Simulation summary

According to r²SCAN, PtSc6Se3S2 (C2/m) has a g(E<sub>F</sub>) of 0.52 per eV per atom. According to r²SCAN, tetragonal Zr<sub>2</sub>CoGa<sub>8</sub> (P4/mmm, #123) has a g(E<sub>F</sub>) of 0.36 per eV per atom.